{"formula": "In2TeS", "sg": "R3m", "case": "sheet, 3 layers", "xc": "r2SCAN+SOC", "remark": "doubtful", "IP [eV]": 5.6}
{"formula": "ZrPtSSe3", "sg": "Cm", "case": "2D slab, 1-layer", "xc": "sX-LDA", "remark": "doubtful", "IP [eV]": 6.0}
{"formula": "In4NP3 (11-20) surface", "sg": "P3m1", "case": "8.0 Å thick film", "xc": "PBEsol+D3", "IP [eV]": 5.3}
{"formula": "Cd2HgS2Te (100) surface", "sg": "Imm2", "case": "12.9 Å thick film", "xc": "optB86b-vdW", "IP [eV]": 5.6}
{"formula": "Li2AgAsS4 (100) surface", "sg": "I-42m", "case": "11.1 Å thick film", "xc": "GGA-PBEsol", "IP [eV]": 5.7}
{"formula": "AgBO2 (001) surface", "sg": "C2/c", "case": "11.4 Å thick film", "xc": "TASK", "IP [eV]": 6.3}
{"formula": "CsAlCl4", "sg": "Pnma", "case": "(100) surface, 17.5 Å film", "xc": "PBEsol+D3", "IP [eV]": 7.0}
{"formula": "KRuO3", "sg": "P21/c", "case": "(010) surface, 8.2 Å film", "xc": "N12-SX", "remark": "doubtful", "IP [eV]": 5.4}
{"formula": "ordered PbS0.6Se0.2Te0.2 (100) surface", "sg": "Imm2", "case": "4.3 Å thick film", "xc": "HISS+SOC", "IP [eV]": 4.7}
{"formula": "BaMgBiF (100) surface", "sg": "P4/nmm", "case": "13.9 Å thick film", "xc": "HSE", "IP [eV]": 3.5}
{"formula": "ZnTe (100) surface", "sg": "P4_2/mnm", "case": "11.1 Å thick film", "xc": "LDA", "IP [eV]": 5.5, "measured": "ZnTe (F-43m): ionisation energy 5.79 eV"}
{"formula": "ordered AlP0.2As0.2Sb0.6 (11-20) surface", "sg": "R3m", "case": "8.4 Å thick film", "xc": "TPSS", "IP [eV]": 5.1}
{"formula": "ordered In0.25Al0.75P0.25As0.75 (11-20) surface", "sg": "P3m1", "case": "8.1 Å thick film", "xc": "GGA-PBEsol", "IP [eV]": 5.4}
{"formula": "IrAlF6 (10-10) surface", "sg": "R-3", "case": "7.1 Å thick film", "xc": "r²SCAN", "IP [eV]": 7.2}
{"formula": "GaAlBAs3 (100) surface", "sg": "Imm2", "case": "7.5 Å thick film", "xc": "LDA", "IP [eV]": 4.9}
{"formula": "Tl5BiTe4", "case": "(110) film, about 9 Å thick (on the ordered crystal's own axes), with Ag for the outermost Tl", "xc": "HSE12s", "IP [eV]": 5.0}